4H-SiC in P6₃mc, W interstitial, 4H polytype, neutral by r2SCAN meta-GGA => on-site force constant of W (softest direction) 26.4 eV/Å², on-site force constant of W (intermediate direction) 52.5 eV/Å², on-site force constant of W (stiffest direction) 52.5 eV/Å²
Si-I, substitutional W impurity, neutral, 2 unpaired electrons by GGA-PBEsol (remark: from a small supercell, whose images affect the defect strongly) => on-site force constant of W (in any direction) 16.1 eV/Å²
zinc-blende GaAs in F-43m, W interstitial, neutral by r2SCAN meta-GGA => on-site force constant of W (in any direction) 11.3 eV/Å²
wurtzite GaN in P63mc, W on Ga's site, charge +3 by GGA-PBEsol (remark: from a small supercell, whose images affect the defect strongly) => on-site force constant of W (softest direction) 43.7 eV/Å², on-site force constant of W (intermediate direction) 47.5 eV/Å², on-site force constant of W (stiffest direction) 47.5 eV/Å²
wurtzite AlN in P6₃mc, substitutional W impurity at the Al site, charge +1, 2 unpaired electrons by HSE06 hybrid DFT => on-site force constant of W (softest direction) 16.9 eV/Å², on-site force constant of W (intermediate direction) 35.8 eV/Å², on-site force constant of W (stiffest direction) 35.8 eV/Å²